Computed values

Calculations on Co16Ti6SiAs6 [Fm-3m] with GGA-PBE yield an average volume per atom of 12.3 Å3/atom.
With GGA-PBE, we obtain for Al2In2AsSb3 [Pmm2] (under biaxial strain of -0.8% in the (100) plane) an effective mass of electrons of 0.05 m_0.
With PBE+D3(BJ), we obtain for Hf5S6Se2Te2 [Cm] (+2% uniaxial strain along [100]) an average volume per atom of 24.1 Å3/atom.
With GGA-PBE, we obtain for TiSiO4 [F-43m] an effective mass of electrons of 3.75 m_0.